First-principles data

Formula, Symmetry, Method, Result
La2CuAgSi2, P-6m2, r²SCAN, number of electrons in occupied 5d states per La atom 2.0; band center ε_5d − EF of occupied La states -2.58 eV; number of electrons in occupied 4f states per La atom 0.2; band center ε_4f − EF of occupied La states -1.77 eV; number of electrons in occupied 3d states per Cu atom 9.7; band center ε_3d − EF of occupied Cu states -3.37 eV
ZnInAsTe, R3m, r²SCAN+rVV10, number of electrons in occupied 3d states per Zn atom 10; occupied Zn 3d band center relative to the valence band maximum -6.93 eV; number of electrons in occupied 5s states per In atom 1.1; occupied In 5s band center relative to the valence band maximum -5.92 eV; number of electrons in occupied 5p states per In atom 1.7; number of electrons in occupied 4s states per As atom 1.6